Computed values

Ti$_{4}$MoRh$_{3}$ (I4/mmm, tetragonal) / r2SCAN / mean Bader basin volume V$_{Bader}$ of Ti: 9.6 Å³ / mean Bader basin volume V$_{Bader}$ of Mo: 19.3 Å³ / mean Bader basin volume V$_{Bader}$ of Rh: 20.3 Å³
BaCdGa$_{4}$O$_{8}$ (Imm2, orthorhombic) / r2SCAN / effective hole mass parallel to a: 1.1 m0 / hole effective mass along [010]: 3.7 m0 / m*$_{h}$,∥c: 7.6 m0
Zr$_{6}$Co$_{2}$Ga (Immm, orthorhombic) / r2SCAN / shortest Co–Co bond length: 2.52 Å / minimum Zr–Co interatomic distance: 2.54 Å / minimum Zr–Ga interatomic distance: 2.83 Å
Mn$_{3}$O$_{2}$F$_{4}$ (C2, monoclinic) / r2SCAN+U / conduction-band density-of-states effective mass: 2.1 m0 / electron effective density of states (Nc) at room temperature: 7.4e+19 cm⁻³ / energy of the next same-spin conduction band above the lowest conduction band: 0.03 eV / opposite-spin CB edge relative to the overall CB minimum: 2.69 eV / hole effective mass m$_{p}$*: 1.8 m0 / valence-band density-of-states effective mass: 3.4 m0
Sc$_{2}$GaGe$_{2}$ (P4/mbm, tetragonal) / r2SCAN / ΔH$_{f}$: -0.67 eV per atom
NH4La(C2O4)(SO4)·H2O (P21/c) / r2SCAN+rVV10 shifted to the HSE06 gap / E$_{onset}$ (direct absorption, α = 1/μm): 5.38 eV / calculated absorption onset relative to the band gap: 0.14 eV / E$_{onset}$ (direct absorption, α = 10/μm): 6.59 eV / direct optical absorption coefficient α at λ = 589 nm: 0.00 per μm / limiting efficiency of a 0.5-micrometre-thick solar cell based on the direct absorption spectrum: 0.0 %
Ba3GdLuS6 (R-3c) / r2SCAN+rVV10 / electric field gradient (EFG) V$_{zz}$ at barium nuclei: 5.01 ×10²¹ V/m² / quadrupole asymmetry parameter for barium: 0.45 / unsigned quadrupole coupling constant (QCC) of Ba: 28.6 MHz / max. NQR freq. (Ba): 14.8 MHz / electric field gradient (EFG) V$_{zz}$ at gadolinium nuclei: -17.9 ×10²¹ V/m² / quadrupole asymmetry parameter for gadolinium: 0.00
ScTi$_{2}$Al$_{2}$ (P4/mbm, tetragonal) / r2SCAN / magnetic moment: 0.00 μB/atom
Na2Sr3CeS6 (C2/m) / r2SCAN+rVV10 / mean Bader basin volume V$_{Bader}$ of Na: 9.4 Å³ / mean Bader basin volume V$_{Bader}$ of Sr: 18.6 Å³ / mean Bader basin volume V$_{Bader}$ of Ce: 18.8 Å³ / mean Bader basin volume V$_{Bader}$ of S: 34.5 Å³
Zr$_{2}$Ni$_{2}$Al (P4/mbm, tetragonal) / r2SCAN / CIELAB lightness: 79 / color coordinate a*: 0.00 / b*: 1 / CIELAB chroma C*: 1
Pd4Cu5 (Immm) / r2SCAN / real part ε$_{1}$ of the complex permittivity for 633 nm light: -9.8 / imaginary part of the relative permittivity at 633 nm: 16
Cs$_{2}$KInSb$_{2}$ (Ibam, orthorhombic) / r2SCAN+rVV10 / C$_{44}$: 4.2 GPa / C$_{55}$: 12.8 GPa / C$_{66}$: 4.7 GPa
Sr$_{4}$Al$_{3}$Sn (Pmm2, orthorhombic) / r2SCAN / magnetic moment: 0.08 μB/atom
Nb$_{6}$ZnSn (Cmmm, orthorhombic) / r2SCAN / ε$_{2}$^inter(3 eV): 21 / ε$_{2}$^inter(5 eV): 10
Mg$_{2}$V$_{3}$O$_{8}$ (P6$_{3}$mc, hexagonal) / r2SCAN+SOC / m$_{L}$(V) with spins along the c direction: -0.011 μ_B / local orbital moment on V for spin quantisation along the a axis: -0.022 μ_B
Ba$_{4}$CaLa$_{3}$Te$_{8}$ (R$\bar{3}$m, rhombohedral) / r2SCAN+rVV10 / real part ε$_{1}$ of the complex permittivity for 633 nm light: 3.5 / imaginary part of the relative permittivity at 633 nm: 0.96
CaMg$_{4}$Pt$_{2}$ (P4$_{2}$/mnm, tetragonal) / r2SCAN / unscreened intraband plasma energy: 5.08 eV / minimum Drude plasma frequency over polarization directions: 4.83 eV / lowest plasmon excitation energy: 7.92 eV / localized surface plasmon resonance quality factor −ε$_{1}$/ε$_{2}$ at 633 nm: 0.78 / solar absorptance α$_{s}$ (opaque): 31 % / visible transmittance T$_{vis}$ at a film thickness of 10 nm: 31 %
ScGa$_{6}$Al$_{2}$ (P2$_{1}$/c, monoclinic) / r2SCAN / number of electrons in occupied 3d states per Sc atom: 2.1 / mean energy of the filled scandium 3d states measured from the Fermi level: -2.21 eV / number of electrons in occupied 4s states per Ga atom: 1.1 / mean energy of the filled gallium 4s states measured from the Fermi level: -6.08 eV / number of electrons in occupied 4p states per Ga atom: 2.0 / mean energy of the filled gallium 4p states measured from the Fermi level: -3.73 eV
Sr$_{2}$CuO$_{2}$Br$_{2}$ (I4/mmm, tetragonal) / r2SCAN+rVV10 / valence-band separation E$_{v1}$ − E$_{v2}$ within the VBM spin channel: 0.68 eV
Ba$_{2}$AlAsSe$_{5}$ (Pnma, orthorhombic) / r2SCAN+rVV10 / calculated energy band gap: 2.38 eV
Rb$_{3}$CoO$_{2}$ (Pnma, orthorhombic) / r2SCAN / minimum Co–O interatomic distance: 1.75 Å / minimum Rb–O interatomic distance: 2.78 Å
PaSe$_{2}$I$_{2}$ (C2/m, monoclinic) / r2SCAN+rVV10 / saturation magnetisation μ_0M_s: 0.065 T
CaN (C2/m, monoclinic) / r2SCAN / magnetic moment: 0.00 μB/atom
Eu$_{2}$CdAs$_{2}$ (Cmc2$_{1}$, orthorhombic) / r2SCAN+rVV10 / reflectance dip wavelength: 740 nm / R$_{min}$ at the reflectivity dip: 28 %
CsMo$_{6}$Te$_{7}$ (R$\bar{3}$, rhombohedral) / r2SCAN+rVV10 / ΔH$_{f}$: -0.46 eV per atom
NaCeS$_{2}$ (R$\bar{3}$m, rhombohedral) / r2SCAN / saturation magnetisation μ_0M_s: 0.12 T
Zn$_{2}$In$_{3}$Ga$_{4}$ (C2/m, monoclinic) / r2SCAN / C$_{46}$: -3.4 GPa
YCo$_{2}$P$_{2}$ (P$\bar{3}$m1, trigonal) / r2SCAN / CIELAB lightness: 77 / color coordinate a*: -3 / b*: 10 / CIELAB chroma C*: 11
NbVO$_{4}$ (Cmm2, orthorhombic) / HSE06 / calculated energy band gap: 1.90 eV
Ba$_{2}$SeF$_{2}$ (Fddd, orthorhombic) / r2SCAN+rVV10 / mean Bader basin volume V$_{Bader}$ of Ba: 26.4 Å³ / mean Bader basin volume V$_{Bader}$ of Se: 45.4 Å³ / mean Bader basin volume V$_{Bader}$ of F: 15.7 Å³
BaPt$_{2}$Au$_{4}$ (I4/mmm, tetragonal) / r2SCAN / unscreened intraband plasma energy: 3.76 eV / minimum Drude plasma frequency over polarization directions: 2.64 eV / lowest plasmon excitation energy: 23.13 eV / solar absorptance α$_{s}$ (opaque): 44 % / visible transmittance T$_{vis}$ at a film thickness of 10 nm: 28 % / spectral width of the hyperbolic regime: 0.00 eV
C$_{4}$H$_{12}$Cl$_{4}$S$_{2}$Zr (Cc, monoclinic) / r2SCAN+rVV10 / number of electrons in occupied 4d states per Zr atom: 2.4 / number of electrons in occupied 2p states per C atom: 3.4 / number of electrons in occupied 1s states per H atom: 0.6 / VBM-referenced center of mass of the occupied H 1s partial DOS: -4.58 eV / number of electrons in occupied 3p states per S atom: 4.1 / number of electrons in occupied 3p states per Cl atom: 5.4